| Compound | Symmetry | System | Theory | Result |
|---|---|---|---|---|
| C2H5NaO6P2Zn | P21/c | S on O's site, site 4e at 0.43 0.08 0.14 | r²SCAN+rVV10 with HSE06 band edges | E_ZPL (electron capture, initial charge +1) 5.73 eV; lattice relaxation energy for electron capture by the +1 charge state 0.98 eV; avg. phonon energy (e⁻ capture at q = +1) 88 meV; lower-bound estimate of the Huang–Rhys parameter S for electron trapping in charge state +1 11.1; configuration-coordinate crossing-point barrier for electron capture by the +1 charge state 5.74 eV; peak photon energy emitted if electron capture by the +1 charge state is radiative 4.75 eV |
| 1T-hafnium disulphide | P-3m1 | point defect Nb_Hf | r²SCAN+rVV10 with HSE06 band edges | zero-phonon energy for hole capture at a centre of charge 0 0.97 eV; Franck–Condon shift for hole capture at charge 0 0.32 eV; mean phonon energy ħω for hole capture at q = 0 34 meV; lower limit of the Huang-Rhys parameter for hole capture at q = 0 9.3; classical NMP hole-capture barrier (initial charge state 0) 0.33 eV; free-to-bound emission peak (radiative hole capture, initial q = 0) 0.65 eV |